Calculated properties

r2SCAN meta-GGA run on Y2NiAu3Al4 (space group P-4m2) finished: nearest neighbours (Au–Al) = 2.47 Å, nearest neighbours (Ni–Al) = 2.47 Å, nearest neighbours (Y–Au) = 3.23 Å
r2SCAN meta-GGA run on Y5Ir2Pb (space group I4/mcm) finished: formation energy = -0.8 eV/atom